| Compound | Space group | Theory | Magnetic moment [μ_B/atom] |
|---|---|---|---|
| monoclinic nickel tungstate | - | r2SCAN+U | 0.0 |
| CuAlSn2P4 | #121 | HSE06 | 0.0 |